At the DD-PBE0 on HSE06 geometries level, a substitutional As impurity at the N site complexed with a substitutional As impurity at the N site in wurtzite gallium nitride (charge +1, spin 1/2, about Cs symmetry, nucleus: Ga with 3 N at 1.92 to 1.93 Å and 1 As at 2.29 Å, 2.29 Å from the atom with the most spin, mean of 2 alike) (remark: the isotropic part lacks core polarization) shows a gallium-69 contact hyperfine constant of -23.4 MHz and a b(⁶⁹Ga) (axial hf term, A∥ = a + 2b) of -1.02 MHz.
According to r2SCAN on HSE06 geometries, the Ta interstitial in ZB gallium arsenide (charge +1, spin 1, about C3v symmetry, nucleus: Ga with 4 As at 2.44 to 2.45 Å, 4.7 Å from the atom with the most spin, mean of 6 alike) (remark: the isotropic part lacks core polarization; in a test radical the isotropic part was over 25% off the all-electron value) has a gallium-69 contact hyperfine constant of 21.6 MHz and a b(⁶⁹Ga) (axial hf term, A∥ = a + 2b) of 1.10 MHz.
According to HSE06 hybrid DFT, As on Ga's site in zinc-blende GaP (F-43m) (charge -1, spin 1/2, about C3v symmetry, nucleus: Ga with 4 P at 2.35 to 2.37 Å, 3.14 Å from the atom with the most spin, mean of 3 alike) (remark: the isotropic part lacks core polarization) has a gallium-69 contact hyperfine constant of -24.8 MHz and a b(⁶⁹Ga) (axial hf term, A∥ = a + 2b) of -1.77 MHz.
According to r2SCAN on HSE06 geometries, a substitutional Be impurity at the Ga site in β-gallium oxide (charge 0, spin 1/2, on the Ga site with 4 O at a mean 1.84 Å, about Cs symmetry, nucleus: Ga with 6 O at 1.94 to 2.09 Å, 4.19 Å from the atom with the most spin, mean of 2 alike) (remark: the isotropic part lacks core polarization; in a test radical the isotropic part was over 25% off the all-electron value) has a gallium-69 contact hyperfine constant of -5.71 MHz and a b(⁶⁹Ga) (axial hf term, A∥ = a + 2b) of 0.20 MHz.
According to PBEsol on HSE06 geometries, Ga on Al's site next to La on Al's site in alpha-Al2O3 (R-3c) (charge +2, spin 1, about C1 symmetry, nucleus: Ga with 5 O at 1.82 to 2.13 Å, part of the defect, 2.37 Å from the atom with the most spin) (remark: the isotropic part lacks core polarization) has a gallium-69 contact hyperfine constant of -13.3 MHz and a b(⁶⁹Ga) (axial hf term, A∥ = a + 2b) of -0.34 MHz.
At the PBEsol on HSE06 geometries level, a substitutional La impurity at the Zr site complexed with a substitutional Ga impurity at the Zr site in monoclinic zirconia (P2₁/c, No. 14) (charge -1, spin 1/2, about C1 symmetry, nucleus: Ga with 5 O at 1.91 to 2.05 Å, part of the defect, 2.89 Å from the atom with the most spin) (remark: this charge is never the stable one; the isotropic part lacks core polarization) shows a gallium-69 contact hyperfine constant of -36.2 MHz and a b(⁶⁹Ga) (axial hf term, A∥ = a + 2b) of 0.49 MHz.